DFT results

Formula  Space group  Theory  ΔHf [eV atom⁻¹]  observed
monoclinic MgSc2NbN4  P2/m  r2SCAN meta-GGA  -1.72  -
tetragonal HfTiIr4Zn2  P4/mmm  r2SCAN meta-GGA  -0.80  -
MgCu2Zn  P4/mmm  r2SCAN meta-GGA  -0.09  -
monoclinic CaPd3Te  P21/m  r2SCAN meta-GGA  -0.61  -
tetragonal PtAuSn4  P4/mmm  r2SCAN meta-GGA  -0.23  -
cubic LiBa2PuO6  Fm-3m  r2SCAN meta-GGA  -2.83  -
orthorhombic Ca11Mg9Zn4  Cmmm  r2SCAN meta-GGA  -0.12  -
tetragonal Hf2Co5ZnB2  P4/mbm  r2SCAN meta-GGA  -0.45  -
tetragonal Mn6GaSnC2  P4/mmm  r2SCAN meta-GGA  -0.13  -
monoclinic HfTiNb2C4  P2/m  r2SCAN meta-GGA  -0.84  -
tetragonal ScPd14Cu  P4/mmm  r2SCAN meta-GGA  -0.24  -
rhombohedral potassium bromate (KBrO3)  R3m  r2SCAN meta-GGA  -0.67  formation enthalpy -360.2 kJ/mol (298 K)
La2Cr2C3  C2/m  r2SCAN meta-GGA  -0.21  -
tetragonal Pt5GaSb  P4/mmm  r2SCAN meta-GGA  -0.41  -
cubic LiCeIrH6  F-43m  r2SCAN meta-GGA  -0.55  -
orthorhombic Y4Cu3Ag  Pmmm  r2SCAN meta-GGA  -0.24  -